First-principles data

Y2O5Te [P2_1/m, no. 11] by r²SCAN -> average volume per atom 15.5 Å³ per atom